The (100) face of barium lanthanum telluride (BaLa₃Te₄) (Pm3̄m, No. 221) was studied in r2SCAN+rVV10, where its surface energy equals 0.54 J/m2.